Computed values

ωB97M-V/C-PCM//B3LYP-D4 gives the aqueous oxidation of the Si-C bond of Si(OH)F2-CH2SiH3 (a cluster model of SiC or SiCO) by H2O2 with F⁻ (3 further explicit waters, etchant at 1 mol/L, its parts already together, multistep oxidation) (remark: this method missed its lab check; probably too high, as this functional overestimates saddles with a long O-O bond) a Gibbs free energy barrier at 25 °C (largest rise from the reactants or any preceding minimum) of 128.8 kJ mol⁻¹ and a base-10 logarithm of the per-bond Eyring rate in s⁻¹ at 25 °C and a pre-associated etchant concentration of 1 mol L⁻¹ of -9.8.